Computed values

Q: What does r2SCAN+rVV10//rev-vdW-DF2 give for the formation of surface-bound C6H6 and O from adsorbed cyclo[CH(O)CHCHCHCHCH] on Mo(110) (remark: not checked against measurements)?
A: The reaction energy (each species adsorbed separately) is -1.95 eV.

Q: What does rev-vdW-DF2 give for CH4* dissociation to CH3* + H* on I/Ru(0001) with 5.9 I atoms/nm² (surface cell area 1.02 nm²) (remark: not checked against measurements)?
A: The reaction energy (each species adsorbed separately) is 0.25 eV.